Simulation summary

Task: estimate the PBEsol on HSE06 geometries result for Ca on Si's site in 4H-SiC [P63mc] (4H polytype, charge 0, spin 1, on the quasi-cubic site of Si, about Cs symmetry, nucleus: Si with 4 C at 1.85 to 1.88 Å, 1.85 Å from the atom with the most spin, mean of 2 alike) (remark: the isotropic part lacks core polarization).
Answer: isotropic ²⁹Si hyperfine coupling a 8.39 MHz and axial ²⁹Si hyperfine coupling b (A∥ = a + 2b) 0.04 MHz

Q: What does PBEsol on r²SCAN geometries give for an extra P atom in amorphous Ru37Ta37N26 (relaxed from the largest voids, mean over sites) (remark: not checked against measurements; a learned potential made the glass)?
A: The solution energy (against bulk P) is -0.52 eV.